We ran r²SCAN on rhenium interstitial migration in titanium diboride (#191) (remark: not checked against measurements; may not be converged with the cell's size) and found that its solution energy at the highest saddle point, relative to bulk Re is 13.72 eV.
We ran r²SCAN on rhodium interstitial migration in wolfram (#223) (remark: not checked against measurements) and found that its solution energy at the highest saddle point, relative to bulk Rh is 7.21 eV.